DFT results

Compound; Space group; System; Functional; Remark; Electric quadrupole interaction constant eQV_zz/h of O-17 [MHz]; Site spin magnetisation (Voronoi-cell integration) [electrons]
hexagonal La2O3; P-3m1; Hf on La's site next to a vacancy of O, charge -2, spin 3/2, on the O site with 4 La at a mean 2.39 Å, about C3v symmetry, nucleus: O with 4 La at 2.35 to 2.42 Å, 2.39 Å from the atom with the most spin, mean of 6 alike; r²SCAN on HSE06 geometries; the ground state is unsure; 0.62; 0.048